Computed values

otherwise H-covered Si(001)-2×1, band of the bend of SiH bonded to Cl and two Si (the lower in wavenumber of 2 such; one mode per cell) at the reacting site before the step Cl* + H* → HCl(g) (with both atoms from the first of two neighbouring top atoms that aren't dimerised (SiH-Cl and GeH-H); each site atom also has an outer H), 2.4 nm² cell by r2SCAN+rVV10 -> ω_harm 653 cm^-1, harmonic frequency with H replaced by D 485 cm^-1
Mg-doped polar orthorhombic ZrO2 (Pca2₁) with Mg on 3.12% of cation sites and charge-compensating vacancies on 1.56% of O sites, polar-phase (111) in-plane lattice, ε_∥ = +1%, this phase in its lowest-energy epitaxial orientation, single quasirandom Zr31MgO63 supercell by DFT-r2SCAN (remark: not checked against measurements) -> smallest pseudocubic lattice constant 5.093 Å, intermediate pseudo-cubic cell parameter 5.120 Å, largest pseudocubic lattice parameter 5.305 Å
isolated neutral W–Bi atom pair, lowest electronic state found, relative to the separated-atom limit by scalar-relativistic ωB97M-V (remark: not checked against measurements; lacks spin-orbit coupling, which matters here) -> interaction potential at an internuclear distance of 2 Å 2.950 eV, interaction potential at an internuclear distance of 2.2 Å -0.606 eV, interaction potential at an internuclear distance of 2.4 Å -1.870 eV
gas-phase reaction Ti(NHMe)(OMe)3 → Ti(OMe)3 + NHMe by a collision-limit estimate on CCSD(T)//PBE0-D3(BJ) (remark: not checked against measurements) -> log10 of an upper bound on the high-pressure rate constant in s⁻¹ at 200 °C -14.7, log10 of an upper bound on the high-pressure rate constant in s⁻¹ at 300 °C -8.5, log10 of an upper bound on the high-pressure rate constant in s⁻¹ at 400 °C -4.2
amorphous oxide with a metal composition of In:Ga:Zn = 1:1:4, O atom (bonded to 1 In, 1 Ga and 2 Zn; 2.98 Å from the defect) at an O vacancy (charge 0; the missing O was bonded to 1 In, 1 Ga and 1 Zn; nearest metals In at 1.9 Å, Zn at 2.0 Å, Ga at 2.0 Å, Zn at 3.2 Å and Zn at 3.3 Å) by LAK on r2SCAN geometries (remark: such values missed their lab check; a learned potential made the glass; it may ionize in a larger cell) -> ¹⁷O NMR quadrupolar coupling parameter C_Q 2.07 MHz
(101)-oriented α-cristobalite SiO2 with a single-silanol surface concentration of 4.9 × 10¹⁴ cm⁻², C atom (in a molecule with no bond to the surface; bonded to 3 H and S) of intact adsorbed MeSO3H, adsorption density 0.61 nm⁻² by r2SCAN ΔSCF on r2SCAN+rVV10 geometries (remark: its lab check passed, but had no case like this) -> C 1s XPS peak position on a binding-energy scale zeroed at the adsorbate-free surface's vacuum level and calibrated with one measured line 291.29 eV
elementary step cyclo[CH2CH2CH2CHCH2CH2CHCH]* → 1,5-COD* + H* over Ir(211), cod: 1,5-cyclooctadiene by rev-vdW-DF2 (remark: this method missed its lab check) -> activation energy from the adsorbed reactant 0.21 eV
CH3N* → CH2N* + H* on the Si-terminated NbSi2(10-12) surface by harmonic transition-state theory on r2SCAN+rVV10//rev-vdW-DF2 (remark: the same calculation in rev-vdW-DF2 missed its lab check on barriers; the surface itself rearranges) -> log10 k_f(200 °C) in s⁻¹ 4.0, log10 k_f(300 °C) in s⁻¹ 5.5, log10 k_f(400 °C) in s⁻¹ 6.6, log10 of the backward rate constant in site⁻¹ s⁻¹ at 300 °C and unit coverages 7.0
monoclinic hafnium oxide [#14], nearest-neighbor V_O–F_O pair, most stable configuration of each charge state by DD-r2SCAN (remark: the supercell may bias an open shell's anisotropy; not checked against measurements) -> algebraically smallest eigenvalue of P_ij, the elastic dipole tensor, in the 0 charge state (positive if the crystal expands) -3.4 eV, second-largest principal component of the elastic dipole tensor for charge state 0 (positive if the defect expands the lattice) -1.3 eV, largest principal value of the elastic dipole tensor in charge state 0 (positive for lattice expansion) 4.0 eV
one Ni atom on free-standing monolayer 1H-WS2 with a vacancy of one W and three of its S neighbours (cut from the upper face) by rev-vdW-DF2 on r2SCAN+rVV10 geometries (remark: the same calculation in r2SCAN+rVV10 missed its lab check) -> binding energy at the most stable site, relative to the free atom (positive = bound) 5.36 eV, penetration transition-state energy vs. free atom -5.32 eV, energy at the global minimum site vs. adatom on the pristine sheet -2.20 eV, saddle-point energy for permeation through the sheet, relative to an adatom on the pristine sheet -2.15 eV
amorphous SiOCN (hydrogen content 11 at.%, cell composition Si40O40N18C10H14), one Ar atom by transition-state theory on r2SCAN+rVV10 (remark: not checked against measurements; the glass is a bond-switching model; uncertain by an order of magnitude or more; a real film may be far more permeable) -> log10 of the permeation coefficient in mol/(m·s·Pa) (low-pressure limit, 200 °C, median of 5 cells) -25.5, log10 of the permeation coefficient in mol/(m·s·Pa) (low-pressure limit, 400 °C, median of 5 cells) -22.1
an isolated pair of neutral He and Hf atoms, lowest electronic state found, relative to the separate atoms by scalar-relativistic r2SCAN (remark: not checked against measurements) -> interaction potential at an internuclear distance of 0.35 Å 656.4 eV, interaction potential at an internuclear distance of 0.4 Å 463.8 eV, interaction potential at an internuclear distance of 0.45 Å 334.8 eV, interaction potential at an internuclear distance of 0.5 Å 245.5 eV